Formula & Symmetry & System & Theory & Remark & Ballistic conductance per width (Fermi level shifted by -0.2 eV) [G₀/nm] & Ballistic conductance per width (Fermi level shifted by -0.1 eV) [G₀/nm] & Ballistic conductance per width (Fermi level shifted by +0.1 eV) [G₀/nm] & Ballistic conductance per width (Fermi level shifted by +0.2 eV) [G₀/nm] \\
\hline
cubic nickel disilicide & No. 225 & freestanding (100) thin film (t = 1.26 nm), 9 atomic layers, both faces Si-terminated, 300 K, current along [001] & RPBE on rescaled r2SCAN geometries & not checked against measurements & 12.4 & 12.6 & 12.2 & 11.7 \\